Computed values

Within DFT (PBE), hafnium molybdenum nitride (HfMoN<sub>2</sub>) (space group P-6m2) (-1% isotropic strain within the (0001) plane) is found to have an atomic volume of 10.8 Å³/atom.

intermetallic AuCuSn<sub>2</sub> (space group P-31m) (under uniaxial strain of -1.2% in the [1-100] direction) was studied in DFT (PBEsol), where its atomic volume equals 20.4 Å³/atom.

WMoN2 (space group P63/mmc) (+1% uniaxial strain along [1-100]) was studied in MACE-MPA-0 (machine-learned potential), where its atomic volume equals 10.0 Å³/atom.

Within DFT (PBEsol), Mg<sub>2</sub>GeSiN<sub>4</sub> (space group P2<sub>1</sub>) is found to have an atomic volume of 11.2 Å³/atom.